First-principles data

Al3RuHf2 [#194], +2.4% uniaxial strain along [11-20]; hybrid DFT (HSE06); density of electronic states g(E) within roughly 0.4 eV on either side of the Fermi level 0.533 states/eV per atom; strain energy per atom 5.401 meV per atom; axial stress under uniaxial loading (tensile positive) 4.537 GPa
ZrHf3Sb2As2 [#164], -1.5% biaxial strain in the (10-10) plane; r2SCAN-L (remark: doubtful: the average over energy may be far from the value at the Fermi level itself, and can even change the other way); density of electronic states g(E) within roughly 0.4 eV on either side of the Fermi level 0.299 states/eV per atom
IrMg3O6 [#148], +1% biaxial strain in the (0001) plane; DFT (r2SCAN); density of electronic states g(E) within roughly 0.4 eV on either side of the Fermi level 0.624 states/eV per atom; strain energy per atom 1.481 meV per atom; mean in-plane stress σ_∥ (positive = tensile) 2.393 GPa
Ni8Nb3Ta [#156], -0.5% biaxial strain in the (10-10) plane; DFT-PBEsol; density of electronic states g(E) within roughly 0.4 eV on either side of the Fermi level 1.299 states/eV per atom; strain energy per atom 0.849 meV per atom; mean in-plane stress σ_∥ (positive = tensile) -2.057 GPa
Ni2MgO4 [#63]; MS-PBEl; density of electronic states g(E) within roughly 0.4 eV on either side of the Fermi level 0.212 states/eV per atom; degree of spin polarisation around E_F 98.82 %; max. atomic spin moment m_s 0.933 Bohr magnetons
V8CrW3 [C2/m]; hybrid DFT (HSE06); density of electronic states g(E) within roughly 0.4 eV on either side of the Fermi level 0.880 states/eV per atom
Ni9Rh2Cr [#123]; HISS; density of electronic states g(E) within roughly 0.4 eV on either side of the Fermi level 0.281 states/eV per atom; degree of spin polarisation around E_F -26.03 %; max. atomic spin moment m_s 2.959 Bohr magnetons
Hg3PbTe4 [#38], Amm2 order; DFT-PBEsol; density of electronic states g(E) within roughly 0.4 eV on either side of the Fermi level 0.237 states/eV per atom
MoTa11 [#71]; DFT (LDA); density of electronic states g(E) within roughly 0.4 eV on either side of the Fermi level 1.236 states/eV per atom
Mo3TiGe8 [#6]; MS-B86bl; density of electronic states g(E) within roughly 0.4 eV on either side of the Fermi level 0.404 states/eV per atom
Bi2Ba3O7 [#139], +3% biaxial strain in the (001) plane, other dimensions held; SCAN+rVV10; density of electronic states g(E) within roughly 0.4 eV on either side of the Fermi level 0.149 states/eV per atom
Lu6Se5 [#12], -1.6% biaxial strain in the (001) plane; r2SCAN+D3(BJ)-ATM; density of electronic states g(E) within roughly 0.4 eV on either side of the Fermi level 0.514 states/eV per atom